* SrRh2O6 [P-31m, No. 162], neutral strontium self-interstitial, 27-atom supercell: r2SCAN largest shift of a host atom 0.297 Å
* Sc3IrRhSn [I4/mmm, No. 139]: SevenNet-0 (machine-learned potential) formation energy -0.94 eV per atom